First-principles data

Q: What does r2SCAN give for yttrium interstitial in amorphous Ta4N5 (relaxed from the largest voids, mean over sites) (remark: not checked against measurements; a learned potential made the glass; the glass settled further at some sites)?
A: The solution energy (against bulk Y) is -1.95 eV.

Q: What does rev-vdW-DF2 on r²SCAN+rVV10 geometries give for the reaction Si-Si + HF → Si-F + H-Si of one molecule with one Si-Si bond in amorphous SiC:H dielectric whose H atomic fraction is 42% (represented by Si40C44H60) (at one 2.48 Å bond picked as typical, with the attacked Si bonded to 3 C and 1 Si, and the leaving Si to 3 C and 1 Si at angles of 99°, 107° and 110° to the bond) (remark: not checked against measurements; the glass is a bond-switching model)?
A: The energy of the molecule beside the bond before it reacts (relative to the free gas and the empty glass) is -0.35 eV.

Q: What does r²SCAN+rVV10 give for the reaction O-H* + MoCl5 → O-MoCl4* + HCl at a full inhibitor layer of methanesulfonic acid (bound by MeSO3H + OH* → CH3SO3* + H2O; 3.6 per nm²), less one molecule per cell, on a-Al2O3 with a surface OH coverage of 7.2 per nm² (1.11 nm² cell) (remark: one patch of a glass that a learned potential made; the slab has a lower form)?
A: The Bader charge of the reacting O atom at the transition state is -1.22 e, the Bader charge of the reacting H atom at the transition state is 0.51 e, the Bader charge of the reacting Mo atom at the transition state is 2.21 e and the Bader charge of the reacting Cl atom at the transition state is -0.52 e.

Task: estimate the LDA result for zinc- and titanium-codoped wurtzite AlN, with 8.33% and 8.33% of cation sites occupied, respectively ((0001) film at -2% biaxial strain, one quasi-random Al40Zn4Ti4N48 cell) (remark: not checked against measurements).
Answer: lattice constant a 3.057 Å and lattice constant c 5.024 Å

Task: estimate the r2SCAN result for an O atom (bonded to 4 In; 3.84 Å from the defect) at an O vacancy (charge 0; the missing O was bonded to 4 In; nearest metals In at 2.1 Å, In at 2.2 Å, In at 2.6 Å, In at 2.7 Å and Zn at 3.3 Å) in In-Zn-O in the amorphous phase (In:Zn at. ratio 5:1) (remark: not checked against measurements; a learned potential made the glass; the structure isn't a minimum in HSE06; with the core hole its sign may differ).
Answer: initial-state O 1s binding-energy shift (relative to its element's mean in the defect-free film) -0.11 eV and initial-state O 1s binding-energy shift (relative to the same atom without the defect) 0.00 eV

Q: What does r2SCAN give for an O atom (neighbours Zn at 1.94 Å (which has 5 O), Zn at 1.99 Å (4 O), Ga at 2.11 Å (6 O), In at 2.15 Å (5 O); 2.35 Å from the defect) with the most spin in its sphere at interstitial H (charge 0; as H on metal; nearest metals Zn at 1.7 Å, Zn at 1.7 Å, Ga at 2.7 Å, Zn at 3.1 Å and In at 3.2 Å) in amorphous In-Ga-Zn-O (In:Ga:Zn = 1:1:2) (remark: a learned potential made the glass; the structure isn't a minimum in HSE06; this form is never the stable one in HSE06)?
A: The isotropic ¹⁷O hyperfine coupling is -44.0 MHz, the principal ¹⁷O hyperfine value (smallest in size) is -11.0 MHz, the principal ¹⁷O hyperfine value (middle in size) is -12.0 MHz and the principal ¹⁷O hyperfine value (largest in size) is -107 MHz.

Q: What does r²SCAN+rVV10 give for the W(110)/w-GaN(0001)/W(110) capacitor in short circuit (8 cation planes thick, bcc W strained to fit the film, single domain) (remark: not checked against measurements)?
A: The mean out-of-plane polar cation-anion offset in the bulk is 0.64 Å.

Task: estimate the LAK on r²SCAN geometries result for an O atom (bonded to 1 Ga and 2 Zn; 3.39 Å from the defect) at interstitial H (charge -1; as H on metal; nearest metals Ga at 1.6 Å, Zn at 2.0 Å, Zn at 2.8 Å, Zn at 2.9 Å and Zn at 3.1 Å) in Ga-Zn-O in the amorphous phase (Ga:Zn at. ratio 1:5) (remark: such values missed their lab check; a learned potential made the glass; usually not the lowest form at this charge; includes a lasting rearrangement of the glass).
Answer: quadrupole coupling C_Q of ¹⁷O 4.51 MHz

Q: What does PBEsol give for layered hexagonal AlN alloyed with Lu (16.7% of the cation sublattice), flat layers imposed (clamped to the wurtzite phase's (0001) plane at -3% biaxial strain, one quasi-random Al40Lu8N48 cell) (remark: not checked against measurements)?
A: The lattice constant a is 3.118 Å and the lattice constant c is 4.805 Å.

Task: estimate the r2SCAN result for the Mg–C complex (Mg_C–C_i) in diamond (carbon) (charge -2) (remark: such values missed their lab check).
Answer: initial-state C 1s binding-energy shift from the perfect crystal (mean over 2 atoms 2.6 Å from the defect's centre) -1.78 eV, initial-state C 1s binding-energy shift from the perfect crystal (one atom 2.9 Å from the defect's centre) -0.88 eV, initial-state C 1s binding-energy shift from the perfect crystal (mean over 2 atoms 3.0 Å from the defect's centre) -4.53 eV, initial-state C 1s binding-energy shift from the perfect crystal (mean over 2 atoms 3.1 Å from the defect's centre) -1.94 eV, initial-state C 1s binding-energy shift from the perfect crystal (one atom 3.3 Å from the defect's centre) -4.32 eV and initial-state C 1s binding-energy shift from the perfect crystal (one atom 3.4 Å from the defect's centre) -2.17 eV

Q: What does transition-state theory on optB88-vdW//r²SCAN+rVV10 give for the reaction AsH3 → AsH2* + H* on Si0.5Ge0.5(100)-(2×1), with one Cl on each dimer atom (1.22 nm² cell, gas at 10 Pa) (remark: r2SCAN+rVV10 missed its lab check on sticking probabilities; one random arrangement of the alloy; the product can fall back, so it assumes a further step that takes 1 s; with estimated vibrations)?
A: The log10 of the net rate per site in s⁻¹, ignoring competing reactions (150 °C) is -15.9, the log10 of the net rate per site in s⁻¹, ignoring competing reactions (250 °C) is -15.0, the log10 of the net rate per site in s⁻¹, ignoring competing reactions (350 °C) is -14.7 and the log10 of the net rate per site in s⁻¹, ignoring competing reactions (450 °C) is -14.4.

Task: estimate the PBEsol result for In at the Mo Σ3 (111) symmetric tilt GB with [1-10] tilt axis (bcc) (one solute atom per 0.69 nm²) (remark: only its sign in r2SCAN was checked against measurements).
Answer: Rice-Wang change in the work of separation per solute atom (negative if embrittling) (solute at its most stable site on either fracture surface) -1.25 eV